## Sr4PdPt2 [Cm, No. 8]
r²SCAN results
N(E_F) with SOC: 0.38 per eV per atom

## Ti3Ta2Ge3 [P63/mcm]
r²SCAN results
unsigned quadrupole coupling constant (QCC) of Ta: 1243 MHz
position of the highest-frequency peak in the tantalum NQR spectrum: 266 MHz
principal component of the electric field gradient at the germanium site: 6.33 ×10²¹ V/m²
Ge quadrupolar asymmetry parameter η_Q: 0.82
unsigned quadrupole coupling constant (QCC) of Ge: 30.0 MHz
position of the highest-frequency peak in the germanium NQR spectrum: 4.71 MHz

## Co2FeGa [P4/mmm, No. 123]
r²SCAN results
ρλ along the worst axis: 326 ×10⁻¹⁶ Ω m²

## LaTiPt2Al [I-4m2, No. 119]
r²SCAN results
unscreened Drude ħω_p: 3.02 eV
smallest eigenvalue of the unscreened plasma frequency tensor: 1.69 eV
energy of the lowest-lying plasmon: 13.58 eV
solar absorptance of an opaque sample: 43 %
fraction of daylight transmitted by a 10-nm-thick film: 24 %
spectral width of the indefinite-permittivity range: 0.00 eV

## SrGaSn [P6_3/mmc, No. 194]
r²SCAN results
E_form: -0.64 eV atom⁻¹

## CaIn3Sn [Cmcm, No. 63]
r²SCAN results
n(Sn 5p) per atom summed over filled states: 3.0
centroid of the occupied Sn 5p PDOS (E_F = 0): -2.55 eV

## Gd3Mg3CuIn2 [P-62m, No. 189]
r²SCAN results
principal component of the electric field gradient at the gadolinium site: -8.98 ×10²¹ V/m²
Gd quadrupolar asymmetry parameter η_Q: 0.86
unsigned quadrupole coupling constant (QCC) of Gd: 276 MHz
position of the highest-frequency peak in the gadolinium NQR spectrum: 154 MHz
principal component of the electric field gradient at the magnesium site: 0.12 ×10²¹ V/m²
Mg quadrupolar asymmetry parameter η_Q: 0.39

## Rb2KBi2 [C2/c, No. 15]
r²SCAN+rVV10 results
average net Bader charge per Rb atom: 0.70 e
average net Bader charge per K atom: 0.74 e
average net Bader charge per Bi atom: -1.07 e